DFT results

Calculations on the neutral lead vacancy in cubic SnPb7Te8 (Fm-3m) (Pb-rich) with r2SCAN+rVV10 yield a ΔEf of 1.29 eV.
Calculations on the neutral tellurium vacancy in orthorhombic InMgSbTe (Pmn21) (Te-rich) with r2SCAN+rVV10 yield a ΔEf of 3.39 eV.
Calculations on the neutral selenium vacancy in orthorhombic GeSe (Se-rich) with r2SCAN+D4 yield a ΔEf of 2.21 eV.
Calculations on a neutral Co vacancy in Mo4CoIr3 (Pmm2) (Co-rich) with r2SCAN yield a ΔEf of 2.22 eV.
With r2SCAN, we obtain for the neutral zinc vacancy in tetragonal Zn3Ag3Sc4 (P4/mmm) (Zn-rich) a ΔEf of 1.65 eV.
With r2SCAN+rVV10, we obtain for the neutral niobium vacancy in orthorhombic PdNbSi (Pnma) (Nb-rich) a ΔEf of 2.50 eV.
Calculations on a neutral O vacancy in K4IrO5 (I4) (O-rich) with r2SCAN yield a ΔEf of 1.16 eV.
Calculations on the neutral oxygen vacancy in tetragonal V2O5 (P4/n) (O-rich) with r2SCAN yield a ΔEf of 2.18 eV.